At the r²SCAN level, ordered Nb3Ga0.5Al0.5 (Pm-3) shows a volume of 17.3 Å³ per atom.
At the r2SCAN+U level, Li4Co3O2(PO4)2 (C2) (element: Li) shows an average binding energy of the Li atoms of 4.01 eV/atom, an average open-circuit voltage (OCV) for full lithium removal of 4.01 V, a Li-induced volumetric strain with respect to the empty framework of -7.6 %, a decomposition energy after full lithium extraction (negative if stable) of 151 meV atom⁻¹ and a specific energy as a positive electrode material in lithium cells of 1008 Wh/kg.
According to an optimally tuned hybrid (PBE-based, with a spin-orbit correction), LuAgF4 (P-6) has a theoretical Eg^dir − Eg (optimally tuned hybrid) of 0.02 eV.
At the a study of an altermagnet's splitting in HSE06 (with r2SCAN+U+rVV10's k-mesh correction) level, Cs2Cr2Cl5F (Cc) shows an average altermagnetic spin splitting (HSE06) of 0.090 eV.
At the r²SCAN level, Cs3ZnH5 (I4/mcm) shows a net magnetic moment μ of 0.00 μB/atom.
According to HSEsol, NaAl3Te5 (P1) has a theoretical minimum direct band gap of 2.75 eV and a density of 4.25 g cm⁻³.
According to GGA-PBE, YGe (Pnma) has a net magnetic moment μ of 0.00 μB/atom.
According to r²SCAN, CsScSiO4 (F-43m) has a theoretical minimum direct band gap of 4.95 eV.